Simulation summary

Task: estimate the HSE06 (relaxed in HSE06) result for amorphous In₂O₃ containing an O_i defect (site whose q = 0 relaxed structure is a peroxide, In–O distances 2.21 and 2.42 Å to one O and 2.25, 2.32 and 2.56 Å to its partner) (remark: a learned potential made the glass; not checked against measurements, and a related check on crystals missed; one site in one model).
Answer: effective correlation energy U -0.33 eV